Computed values

Formula, Space group, Method, Result
Hf2O(PO4)2, Cmce, r²SCAN, calculated direct gap E_g^dir 5.69 eV
SrCu4P3, "P4/mmm, tetragonal", r²SCAN, phonon-limited resistivity at 300 K along the most conductive direction (r2SCAN) 20.62 μΩ·cm; resistivity anisotropy ρ_max/ρ_min (r2SCAN) 1.05; ρ_ph(77 K) from Ziman's formula with r2SCAN 3.45 μΩ·cm; r2SCAN phonon-limited TCR at 300 K 0.37 % per K; r2SCAN Drude scattering time τ at 300 K 13.0 fs; plasma energy ħω_p (r2SCAN) 4.20 eV